{"compound": "fluorinated α-Al2O3(0001) with 10.2×10¹⁴ F/cm²", "system": "reaction Al(acnac)3* → Al vacancy + Al(acnac)3(g) (acnac = 4-iminopent-2-en-2-olate) at a top Al atom (originally bonded to 3 F and 3 O), restructured surface, 1.37 nm² supercell", "method": "rev-vdW-DF2//r²SCAN+rVV10", "remark": "not checked against measurements; a state may be metastable; crowded by its periodic images; the surface has many rebuilt forms, and lower ones may exist", "energy change on desorption of the etch product [eV]": 5.71}
{"compound": "6-fold site of α-AlF3(01-12)", "system": "reaction Al(NH3)* + 3 F* → Al vacancy + AlF3(NH3)(g) at a top Al atom (originally bonded to 6 F), cell area 1.92 nm²", "method": "r²SCAN+rVV10", "remark": "not checked against measurements; a state may be metastable", "energy change on desorption of the etch product [eV]": 5.78}